Calculated properties

Calculations on a Sb monovacancy (V_Sb) in chalcopyrite SnMgSb₂ (Δμ at the growth limit of lowest defect ΔHf) with r²SCAN+rVV10 with HSE06 band edges yield an energy of defect formation with the Fermi level at the gap centre of 1.66 eV.
With HSE06, we obtain for the (011) surface plane of Ag₂SrSiSe₄ (I222, No. 23) (top layer a half layer of Sr, then Se, from the bulk band edges) an ionisation energy of 3.43 eV.
With r²SCAN with HSE06 band edges, we obtain for a Si monovacancy (V_Si) in SrSi₆N₈ (Imm2, No. 44) (Wyckoff 4d, x = 0, y = 0.37, z = 0.49) a number of unpaired electrons per defect of charge -4 of 0.00.
With r2SCAN, we obtain for the vacancy-Mg pair (V_O–Mg_Zn) in ZnGaInO₄ (P2/m, No. 10) (ordered alloy structure) an association energy ((Mg_Zn–V_O)²⁺ from Mg_Zn⁰ + V_O²⁺, positive means attraction) of -0.35 eV and an association energy ((Mg_Zn–V_O)⁰ from Mg_Zn⁰ + V_O⁰, positive means attraction) of -0.44 eV.
With HSE06, we obtain for Mo interstitial migration in AlN (charge state +2, unpaired electrons: 2) (remark: this method missed its lab check) a migration barrier in the (0 0 1) plane of 2.30 eV.
Calculations on the (110) surface plane of A15 V₃As (top layer As, then V and, on the other side, top layer V, then V and V) with r2SCAN yield a surface energy γ̄ (mean of top and bottom surfaces) of 2.34 J/m² and a tensile surface stress averaged over both faces and all in-plane directions of 2.7 N/m.
Calculations on the (011̄2) surface plane of Mo₆TlS₈ (R3̄, No. 148) (top layer a half layer of S, then Mo) with r2SCAN yield an average surface stress (fxx + fyy)/2 (positive in tension) of 0.3 N/m.
With r²SCAN+rVV10, we obtain for the (100) surface plane of In₆Se₇ (P2₁/m, No. 11) (top layer a half layer of Se, then In, In, In, Se, 2 Se, a half layer of Se and In) an average surface stress (fxx + fyy)/2 (positive in tension) of -0.2 N/m.